Computed values

Q: What does HSE12s give for a neutral Ga vacancy (next to 8 Ga, 2 Hf and 2 Zr) in HfZrGa6 [P4/mmm] (32-atom cell)?
A: The average DOS within approximately ±0.4 eV of the Fermi level is 0.321 states/eV per atom.

Q: What does vdW-DF give for Ni6AuIn4Bi [P-6m2]?
A: The average DOS within approximately ±0.4 eV of the Fermi level is 0.569 states/eV per atom.

Task: estimate the r2SCAN meta-GGA result for a neutral In vacancy (site 2 of 3) in Ca2In8Ga [P4/mmm] (33-atom cell).
Answer: average DOS within approximately ±0.4 eV of the Fermi level 0.445 states/eV per atom

Q: What does HISS give for a neutral Bi vacancy (site 2 of 2) in Sc4AsSbBi2 [P2/m] (32-atom cell)?
A: The average DOS within approximately ±0.4 eV of the Fermi level is 0.171 states/eV per atom.

Q: What does HSE12s give for a neutral N vacancy in Sr4Au2N [I4/mmm] (35-atom cell)?
A: The average DOS within approximately ±0.4 eV of the Fermi level is 0.409 states/eV per atom.

Task: estimate the DFT-LDA result for Cu3AsS3Se [Cm].
Answer: average DOS within approximately ±0.4 eV of the Fermi level 0.309 states/eV per atom

Task: estimate the GGA-PBEsol result for YbNi2As2 [Fmmm] (remark: doubtful: it relaxed to a cell whose proportions differ from the given one's by over 8%).
Answer: average DOS within approximately ±0.4 eV of the Fermi level 2.155 states/eV per atom, Voigt–Reuss–Hill shear modulus 47.96 GPa, VRH Young's modulus 126.1 GPa, Poisson's ratio (Voigt–Reuss–Hill average) 0.315, polycrystalline longitudinal elastic wave velocity vl 4.343 km s⁻¹ and aggregate shear-wave velocity VS 2.256 km s⁻¹

Q: What does HSE06 hybrid DFT give for the N(i)^{×} defect in PdCu3 [P6_3/mmc] (calculated in a cell of 24 atoms)?
A: The average DOS within approximately ±0.4 eV of the Fermi level is 0.224 states/eV per atom.

Q: What does r2SCAN meta-GGA give for the Va(Ca)^{×} defect in Ca2Ru3O8 [C2/m] (calculated in a cell of 26 atoms)?
A: The average DOS within approximately ±0.4 eV of the Fermi level is 0.412 states/eV per atom, the degree of spin polarisation around EF is -16.53 %, the total magnetization of the cell is 4.767 μ_B and the max. atomic spin moment ms is 0.812 μ_B.

Task: estimate the r2SCAN meta-GGA result for Cr substituting for V in ZrV4Mo [F-43m] (1 in 16).
Answer: average DOS within approximately ±0.4 eV of the Fermi level 1.202 states/eV per atom

Q: What does r2SCAN+SOC give for the Sc(Y) defect in YCuSi [P6_3/mmc] (site fraction 1/8)?
A: The average DOS within approximately ±0.4 eV of the Fermi level is 0.411 states/eV per atom.

Task: estimate the DFT-LDA result for MgAu6Ge [P4/mmm].
Answer: average DOS within approximately ±0.4 eV of the Fermi level 0.366 states/eV per atom

Q: What does r2SCAN meta-GGA give for RhAg2F8 [C2/m] (remark: doubtful: it relaxed to a cell whose proportions differ from the given one's by over 8%)?
A: The average DOS within approximately ±0.4 eV of the Fermi level is 0.384 states/eV per atom, the degree of spin polarisation around EF is -69.99 % and the max. atomic spin moment ms is 0.839 μ_B.

Q: What does r2SCAN meta-GGA give for the Va(Ti)^{×} defect in TiW2Mo4Al [R-3m] (calculated in a cell of 32 atoms)?
A: The average DOS within approximately ±0.4 eV of the Fermi level is 0.825 states/eV per atom.

Q: What does GGA-PBEsol give for UNi4Zn [F-43m]?
A: The average DOS within approximately ±0.4 eV of the Fermi level is 1.355 states/eV per atom.

Task: estimate the GGA-PBEsol result for the Fe(Pt) defect in EuPt2 [Fd-3m] (site fraction 1/16) (remark: doubtful).
Answer: average DOS within approximately ±0.4 eV of the Fermi level 2.768 states/eV per atom

Task: estimate the r2SCAN meta-GGA result for Mg9In2Al [P4/mmm].
Answer: average DOS within approximately ±0.4 eV of the Fermi level 0.382 states/eV per atom

Q: What does r2SCAN meta-GGA give for Y substituting for Zr in Zr2Si [I4/mcm] (6.25% Y)?
A: The average DOS within approximately ±0.4 eV of the Fermi level is 0.602 states/eV per atom.

Task: estimate the GGA-PBEsol result for Hf5TiC3N3 [P3m1].
Answer: average DOS within approximately ±0.4 eV of the Fermi level 0.249 states/eV per atom

Task: estimate the r2SCAN meta-GGA result for the Cu(i)^{×} defect in Rb2NaRuF6 [Fm-3m] (calculated in a cell of 30 atoms) (remark: doubtful: the cell isn't fully relaxed).
Answer: average DOS within approximately ±0.4 eV of the Fermi level 0.181 states/eV per atom, degree of spin polarisation around EF -87.37 %, total magnetization of the cell 2 μ_B and max. atomic spin moment ms 0.585 μ_B

Q: What does HSE06 hybrid DFT give for Ag substituting for Mg in BaSr2Mg [C2/m] (1 in 8)?
A: The average DOS within approximately ±0.4 eV of the Fermi level is 0.920 states/eV per atom.

Task: estimate the GGA-PBEsol result for the W(i)^{×} defect in Ti2W2N3 [I4/mmm] (calculated in a cell of 35 atoms).
Answer: average DOS within approximately ±0.4 eV of the Fermi level 0.419 states/eV per atom

Task: estimate the OFR2 result for La3Au2Ag3 [P31m].
Answer: average DOS within approximately ±0.4 eV of the Fermi level 0.771 states/eV per atom

Q: What does HSE06 hybrid DFT give for Mg9LaRh3 [P-1]?
A: The average DOS within approximately ±0.4 eV of the Fermi level is 0.491 states/eV per atom.

Q: What does HSEsol give for Sr2PdGe2 [C2/m]?
A: The average DOS within approximately ±0.4 eV of the Fermi level is 0.427 states/eV per atom.

Task: estimate the r2SCAN+SOC result for the P(Au)^{×} defect in La2Pd3AuP4 [P-4m2] (calculated in a cell of 40 atoms).
Answer: average DOS within approximately ±0.4 eV of the Fermi level 0.337 states/eV per atom

Task: estimate the r2SCAN meta-GGA result for the Sn(Al) defect in RuNiGaAl [Pmmm] (25% Sn substitution).
Answer: average DOS within approximately ±0.4 eV of the Fermi level 0.375 states/eV per atom

Q: What does r2SCAN meta-GGA give for Ta3AlC2 [P6_3/mmc]?
A: The average DOS within approximately ±0.4 eV of the Fermi level is 0.171 states/eV per atom.

Task: estimate the GGA-PBEsol result for the Sr(Ba) defect in BaPtZn [P6_3/mmc] (site fraction 1/8) (remark: doubtful).
Answer: average DOS within approximately ±0.4 eV of the Fermi level 0.394 states/eV per atom

Task: estimate the HSE06 hybrid DFT result for the Ga(Zr)^{×} defect in ZrNbGa [P4/nmm] (calculated in a cell of 24 atoms).
Answer: average DOS within approximately ±0.4 eV of the Fermi level 0.561 states/eV per atom

Q: What does OFR2 give for the Pb(Mg) defect in Mg2AuZn3 [R-3m] (12.5% Pb substitution) (remark: doubtful)?
A: The average DOS within approximately ±0.4 eV of the Fermi level is 0.283 states/eV per atom.

Task: estimate the r2SCAN+D4+SOC result for Cd substituting for Al (14-fold site) in LaCu4Al8 [C2/m] (1 in 16).
Answer: average DOS within approximately ±0.4 eV of the Fermi level 0.246 states/eV per atom